{"formula": "α-cristobalite SiO2(101) surface with 4.9 single silanol groups/nm²", "case": "reaction O-GaMe2* + N2O → O-GaMe(OMe)* + N2 (oxidant's insertion; following O-H* + GaMe3 → O-GaMe2* + CH4; the grafted Ga is bonded to one O and one OH of the surface), simulation box cross-sectional area: 1.63 nm2", "xc": "rev-vdW-DF2//r2SCAN+rVV10", "remark": "not checked against measurements", "energy barrier relative to the adsorbed reactants [eV]": 1.89, "transition-state energy relative to the separated reactants [eV]": 1.65, "activation barrier for the reverse reaction, starting from the adsorbed products [eV]": 4.43, "overall activation energy (maximum energy increase from any state to any later state, including desorption) [eV]": 1.89}
{"formula": "Ge(110) with one H on each top Ge atom", "case": "etch step Br2(g) → Br (on a further H) + Br (on the site's own Ge and its neighbour Ge), with the surface's Ge-Ge (the named bond) and Ge-Ge and Ge-H parted, which frees HBr (the first reaction of Br2 near the Ge-Ge back bond of (*Ge)(*GeH)GeBr2; once the site has reacted with 1 HBr), periodic surface cell, 1.36 nm² in area", "xc": "r2SCAN+rVV10", "remark": "this method missed its lab check on barriers; a lower path may exist; another bond may react more easily", "activation barrier relative to the adsorbed state [eV]": 0.45, "transition-state energy relative to the separated reactants [eV]": -0.05, "backward reaction barrier [eV]": 0.76}